| Formula | Symmetry | System | Method | Remark | Result |
|---|---|---|---|---|---|
| GeSiN2O | P21 | (001) surface, 9.6 Å film | PBE | - | ionisation energy 6.46 eV |
| (010)-oriented orthorhombic Ta2O5 surface | Cmmm, #65 | 12.9 Å film | LDA | - | average nearest-neighbor distance 1.920 Å; extent of the slab's atomic coordinates along the surface normal 10.94 Å; separation of the closest pair of atoms 1.872 Å |
| half-Heusler TaCoSb | - | neutral Co on the Ta site (CoTa), 24-atom cell, from the pure elements | r²SCAN | doubtful: it includes the strain energy of another functional's geometry | ΔEf -1.01 eV |
| monoclinic CdHg2Zn2Te5 | Cm, #8 | neutral Hg on the Zn site (HgZn) (site 2 of 2), 30-atom cell, from the pure elements | LDA | - | ΔEf 0.52 eV |